[LAK on r²SCAN geometries] low-density a-InGaZnO4 model with ρ = 4.75 g·cm⁻³, O atom (bonded to 2 In, 1 Ga and 1 Zn at 1.88 to 2.45 Å), melt-quench model no. 6, without defects (remark: such values missed their lab check; a learned potential made the glass): quadrupole coupling C_Q of ¹⁷O = -4.17 MHz